With PBEsol, we obtain for the (001) SiTaV surface (Pnma, no. 62) (3.9 Å film) an E_surf of 3.04 J m⁻².
Calculations on the (100) AlRh5 surface (Cmmm, no. 65) (11.3 Å film) with r²SCAN+SOC (remark: doubtful: it includes the strain energy of another functional's geometry) yield an E_surf of 2.46 J m⁻².
Calculations on the (110) CoSc3Zn2 surface (P4/mmm, no. 123) (4.5 Å film) with HISS (remark: doubtful: it includes the strain energy of another functional's geometry) yield an E_surf of 1.58 J m⁻².
Calculations on the (100) Ag5Se4Sr surface (Immm, no. 71) (6.3 Å film) with PET-OMat-S (machine-learned potential) yield an E_surf of 0.36 J m⁻².